DFT results

Mn replacing Bi (MnBi) in BiSbTe₃ [P2/m] (chemically ordered alloy) was studied in r²SCAN+rVV10, where its QTAIM charge of the Mn atom with the defect in the -1 charge state equals 0.99 e. Within r²SCAN+rVV10, a top Mn atom (originally bonded to 5 Cl) carrying 2 acnac (the surface has 2 Cl fewer; acnac = 4-iminopent-2-en-2-olate) on MnCl₂(10-14) (1.58 nm^2 surface supercell) is found to have a Bader partial charge on the manganese atom of 1.50 e, a total Bader charge on the ligands of -1.40 e, an outward movement of the Mn atom of 0.40 angstrom, a shortest Mn-surface bond distance, d_min of 2.57 angstrom and a number of bonds still linking the Mn atom to the surface of 3. Mn replacing Si (MnSi) in HfSiO₄ [I4₁/amd] was studied in r²SCAN, where its QTAIM charge of the Mn atom with the defect in the +2 charge state equals 2.05 e, its QTAIM charge of the Mn atom with the defect in the +1 charge state equals 2.01 e, its QTAIM charge of the Mn atom with the defect in the 0 charge state equals 1.90 e, its QTAIM charge of the Mn atom with the defect in the -1 charge state equals 1.74 e and its QTAIM charge of the Mn atom with the defect in the -2 charge state equals 1.46 e. Within r²SCAN, an interstitial Mn atom (Mnᵢ) in ordered Ga₀.₁₂₅Al₀.₈₇₅N [Cm] (chemically ordered alloy) (remark: this charge state isn't settled) is found to have a QTAIM charge of the Mn atom with the defect in the +2 charge state of 0.81 e and a QTAIM charge of the Mn atom with the defect in the -1 charge state of 0.32 e.